Ir₃Pt in I4/mmm, tetragonal, Cu replacing Pt (Cu_Pt), 1 out of 8 by r2SCAN -> cell parameter a 3.854 Å, unit cell dimension c 7.735 Å, mean distance between the dopant and its 12 nearest neighbours 2.713 Å, volumetric strain based on volume per atom -0.645 %
rutile SnO2 in P42/mnm, Ru substituting for Sn, 1 in 8 by r2SCAN -> cell parameter a 4.727 Å, unit cell dimension c 3.199 Å, mean distance between the dopant and its 6 nearest neighbours 2.007 Å, volumetric strain based on volume per atom -1.400 %
ZnAl₂Se₃Te in P1, triclinic, Ag replacing Zn (Ag_Zn), 1 out of 5 by HSE06 -> cell parameter a 5.752 Å, b 5.777 Å, unit cell dimension c 6.757 Å, mean distance between the dopant and its 4 nearest neighbours 2.663 Å, volumetric strain based on volume per atom 0.888 %
In₄GaP₄As in I4̄m2, tetragonal by r2SCAN -> cell parameter a 4.132 Å, unit cell dimension c 29.41 Å